Within rev-vdW-DF2//r2SCAN+rVV10, the etch reaction GaF3(s) + 2 NMe3(g) → GaF3(NMe3)2(g) of GaF3(s) [R-3c] (remark: only r2SCAN+rVV10 has a lab check's verdict) is found to have an overall reaction energy per atom removed of -0.55 eV.